Calculated properties

At the rev-vdW-DF2 level, AlFI(ads) → AlF(ads) + I(ads) on Al-terminated Al3Ti(110) shows a breaking Al-I bond distance at the TS of 3.32 Å, a TS imaginary mode frequency with a frozen slab (absolute value) of 17 cm^-1, a net adsorbate charge at the transition state from Bader analysis of -0.80 e and a ZPE correction to the forward barrier of -0.01 eV.
At the rev-vdW-DF2 level, the reaction AlBrI* → AlBr* + I* on Al-terminated γ-TiAl(110) shows a breaking Al-I bond distance at the TS of 3.19 Å, a TS imaginary mode frequency with a frozen slab (absolute value) of 34 cm^-1, a net adsorbate charge at the transition state from Bader analysis of -0.88 e and a ZPE correction to the forward barrier of -0.01 eV.